DFT results

DFT (LDA) run on U2PN2 (11-20) (P-3m1, #164), 5.6 Å thick finished: vacuum work function = 3.15 eV
DFT-r2SCAN run on TiVW (100) (P4/nmm, #129), 10.8 Å thick finished: vacuum work function = 3.79 eV
DFT-r2SCAN run on ScZrGe4 (010) (Amm2, #38), 5.7 Å thick finished: vacuum work function = 4.30 eV
DFT (LDA) run on Ta4FeRh, thin (101)-oriented layer, thickness ≈ 8 Å finished: vacuum work function = 4.13 eV
DFT (LDA) run on NiSe, (0001) film, about 8 Å thick, with Te for the outermost Se finished: vacuum work function = 4.30 eV
DFT-HSE06 run on Pt5Sn (100) (C2/m, #12), 16.7 Å thick finished: vacuum work function = 5.03 eV
DFT-HSE06 run on ZrPd4Al3 (10-10) (R-3m, #166), 5.0 Å thick finished: vacuum work function = 4.36 eV
DFT-PBEsol run on Cs2TcBr4I2 (I4/mmm), (101) surface, 12.4 Å film finished: vacuum work function = 5.00 eV
AM05 run on Sc2FeCo3, thin (10-10)-oriented layer, approximately 8 Å thick, indexed in the ordered unit cell, with Nb on the outermost Sc sites finished: vacuum work function = 4.02 eV
HISS run on Mn2Ga5 (P4/mbm), (100) surface, 8.7 Å film finished: vacuum work function = 4.04 eV
DFT-HSE06 run on CuNb2O6, thin (100)-oriented layer, approximately 11 Å thick, indexed in the ordered unit cell, with Se on the outermost O sites finished: vacuum work function = 5.37 eV
DFT (LDA) run on Heusler MgNi2In (110), 6.5 Å thick finished: vacuum work function = 4.30 eV
DFT-PBEsol run on Ta3GeSi5 (C2), (001) surface, 19.8 Å film finished: vacuum work function = 4.29 eV
DFT-r2SCAN run on D019 WIr3 (10-10) (P63/mmc, #194), 4.8 Å thick finished: vacuum work function = 5.01 eV
DFT-r2SCAN run on NbRuGe (11-20) (P-6m2, #187), 8.5 Å thick finished: vacuum work function = 4.39 eV
r²SCAN+SOC run on Nb5Pd4Au (P4/mmm), (110) surface, 3.9 Å film finished: vacuum work function = 4.15 eV
PBEsol+D3(BJ) run on Cu3In (0001) (P63/mmc, #194), 10.7 Å thick finished: vacuum work function = 4.69 eV
DFT-PBEsol run on Fe10Si, thin (100)-oriented layer, about 10 Å thick, with ruthenium in place of the outermost iron finished: vacuum work function = 4.37 eV
DFT-HSE06 run on LaCoIrGe2 (100) (I-4m2, #119), 6.1 Å thick finished: vacuum work function = 3.72 eV
N12 run on SrPd4Bi2, thin (001)-oriented layer, approximately 11 Å thick, indexed in the ordered unit cell, with Sn on the outermost Bi sites finished: vacuum work function = 3.63 eV
DFT-r2SCAN run on V5Cr4Zn (101) (P4/mmm, #123), 8.6 Å thick finished: vacuum work function = 3.79 eV
DFT-PBEsol run on NbPtSi (Pnma), (010) surface, 3.8 Å film finished: vacuum work function = 4.60 eV
DFT-PBEsol run on VNi5, thin (110)-oriented layer, slab thickness ca. 9 Å, Miller indices {311} in the underlying cubic lattice, Pd substitution at the outermost Ni positions finished: vacuum work function = 4.84 eV
DFT-r2SCAN run on Cu2SnP2 (11-20) (P-3m1, #164), 3.8 Å thick finished: vacuum work function = 4.39 eV
DFT-r2SCAN run on HfTaSSe3 (Pm, #6), 2D slab, 2 layers thick (remark: doubtful) finished: vacuum work function = 5.02 eV
TM run on IrRh4In5 (P4/mmm), (101) surface, 12.2 Å film finished: vacuum work function = 3.94 eV
r²SCAN+SOC run on RuTlOCl4, 2D slab finished: vacuum work function = 6.83 eV
SOGGA run on Rh5Cu (110) (P4/mmm, #123), 7.6 Å thick finished: vacuum work function = 5.08 eV
DFT-r2SCAN run on LaCuNiGe2 (100) (P4/nmm, #129), 6.3 Å thick finished: vacuum work function = 3.85 eV
DFT-r2SCAN run on W3MoCr2 (101) (P4/mmm, #123), 8.7 Å thick finished: vacuum work function = 4.18 eV
DFT-PBEsol run on PdCo3SiGe3 (010) (Cm, #8), 8.9 Å thick finished: vacuum work function = 4.78 eV
DFT-HSE06 run on LaZnNiGe2 (I-4m2), (100) surface, 8.3 Å film finished: vacuum work function = 3.88 eV